Computed values

decomposition of adsorbed Si(CH₃)₂(OH) to adsorbed Si(CH₃)₂ and adsorbed OH on the Ru(0001) surface / rev-vdW-DF2 / TS Si···O distance (bond cleavage): 2.35 Å / abs(ν_imag) at the TS, rigid slab: 106 cm^-1 / Bader charge on the adsorbate in the transition state (net): -0.02 e / ΔZPE‡ (forward): -0.05 eV
cubic SiC (3C, F-43m) with 3.7% of the silicon atoms replaced by tellurium (1.8×10²¹ cm⁻³), periodic doping, neutral charge state, lattice vectors held at pristine r2SCAN values, -43m symmetry at the dopant, SOC off / TASK on r2SCAN geometries (remark: not checked against measurements; another form is close in energy, and other methods may prefer it) / EF − EC (undoped host with the same number of electrons in jellium): 1.148 eV
monoclinic ZrO2 (P21/c), vacancy of Zr next to interstitial H, charge -3, C1 symmetry, local vibrational mode: the 2nd highest of 2, a bend or wag of H across its bond to O / r2SCAN (remark: the structure may be metastable in r2SCAN) / harmonic frequency: 968 cm^-1 / harmonic vibrational frequency with ¹⁸O substituted for ¹⁶O at an O site 0.98 Å from the defect H atom: 965 cm^-1
H-loss channel forming SiF₂Br⁻ in DEA to gaseous SiHF₂Br / r2SCAN-D4//ωB97X-D3(BJ) (remark: not checked against measurements) / thermochemical reaction threshold ΔE(0 K): 1.32 eV